Simulation summary

r2SCAN+rVV10 gives Ti(NMe2)4 adsorbed on bare MgO(100) (not dissociated, surface concentration 0.71E14 cm-2) a shortest bond from adsorbate N to surface Mg of 2.32 Å, a shortest bond from adsorbate Ti to surface O of 2.19 Å, a largest change in Ti-N bond length on adsorption of 0.138 Å, a largest change in C-N bond length on adsorption of 0.020 Å and a largest change in C-H bond length on adsorption of -0.012 Å.